Calculated properties

Zn₅Pd₄Rh (space group P4/mmm, no. 123), gallium on the zinc site (site 1 of 3), 1 in 20 | DFT (r2SCAN) | substitution energy: -0.02 eV
In₂Pt₃ (space group P6₃/mmc, no. 194), thallium on the indium site (site 2 of 3), 1 in 16 | DFT (r2SCAN) (remark: doubtful) | density of states N(E) averaged over approximately EF ± 0.4 eV: 0.206 states/eV per atom
Ta₂PTe₇I₂ (space group P1, no. 1), far pair | OFR2 (remark: doubtful: it includes the strain energy of another functional's geometry) | defect pairing energy (negative when pairing is favourable): -0.426 eV
NbWMo (space group I4mm) | DFT (r2SCAN) | density of states N(E) averaged over approximately EF ± 0.2 eV: 0.395 states/eV per atom | average band velocity magnitude at EF: 8.164 10⁵ m/s
InNiY (space group P-62m, no. 189), (10-10) face, 19.1 Å film | DFT (PBEsol) | surface energy: 1.56 J/m2
Ni₂Co₅Fe (space group I4/mmm, no. 139), (100) face, 8.7 Å film | hybrid DFT (HSE06) (remark: doubtful: the cells may be in different spin or electronic states, so their differences needn't come from the stated change) | E_vac − EF: 4.16 eV
In₃SbTe₂ (space group Immm, no. 71), (100) face, 8.6 Å film | DFT (PBEsol) | surface energy: 0.43 J/m2
TlYP₂Se₆ (space group P2₁, no. 4), neutral selenium vacancy defect (site 2 of 6), 40-atom cell | DSH | calculated largest gap near EF: 2.348 eV | calculated energy gap between occupied and unoccupied states: 2.348 eV
WNb₂Si₃Ge₃ (space group C2, no. 5) | AM05 (remark: doubtful: it includes the strain energy of another functional's geometry) | ΔEf: -0.44 eV atom⁻¹
GeCu₂O₄ (space group C2/c, no. 15), sulfur on the oxygen site, 1 in 16 | rev-vdW-DF2 (remark: doubtful: it includes the strain energy of another functional's geometry) | substitution energy: 2.33 eV
Sn₂Ca₇GeN₂ (space group Cmmm, no. 65) | r²SCAN+SOC | density of states N(E) averaged over approximately EF ± 0.4 eV: 0.167 states/eV per atom
HgCd₅S₃Se₃ (space group Cm, no. 8) | Stillinger-Weber (force field) | bulk modulus B: 58 GPa
Au₂GeBi₂ (space group P-1, no. 2), (100) face, 7.9 Å film | DFT-LDA (remark: doubtful: it includes the strain energy of another functional's geometry) | surface energy: 0.71 J/m2
Sc5GeTe4 (space group I4/m), (100) surface, 9.1 Å film | optPBE-vdW | calculated band gap: 0.00 eV
Y₄SrSe₅ (space group R-3m, no. 166), neutral yttrium vacancy defect (site 1 of 2), 30-atom cell | hybrid DFT (HSE06) | density of states N(E) averaged over approximately EF ± 0.4 eV: 0.297 states/eV per atom
In₂Au₄Sb (space group R-3m, no. 166) | DFT (PBEsol) | density of states N(E) averaged over approximately EF ± 0.2 eV: 0.369 states/eV per atom
CuSc₃Mg₂ (space group P4/mmm, no. 123), lithium on the magnesium site, 1 in 8 | PET-OMAD-S (machine-learned potential) | substitution energy: 0.49 eV
GaPtZr₄ (space group P4/mcc, no. 124) | DFT-LDA | density of states N(E) averaged over approximately EF ± 0.4 eV: 1.260 states/eV per atom
Li2BaMg2Si2 (space group R-3m), Ga substituting for Li, 1 in 14 | r²SCAN+SOC | substitution energy: 0.22 eV
SnMg₃STeSe₂ (space group Cm, no. 8) | DFT (PBEsol) | ΔEf: -0.95 eV atom⁻¹
SrRbCl₃ (space group Pnma, no. 62) | HISS (remark: doubtful) | hole eff. mass (directional harmonic avg.): 1.687 m₀
SnMg₂SiP₄ (space group I-4, no. 82) | TASK | hole eff. mass (directional harmonic avg.): 0.501 m₀
Mo2C (space group Pbcn), B substituting for C, 1 in 8 | DFT (r2SCAN) | a-axis lattice constant: 4.727 Å | b-axis lattice constant: 6.068 Å | lattice parameter c: 5.237 Å | average of the 6 shortest interatomic distances from the doping site: 2.147 Å | atomic volume change ΔΩ/Ω0: 0.569 %
Ti3In3Al2, (10-10) film, about 13 Å thick (on the ordered crystal's own axes), with Rh for the outermost Al | hybrid DFT (HSE06) | E_vac − EF: 4.19 eV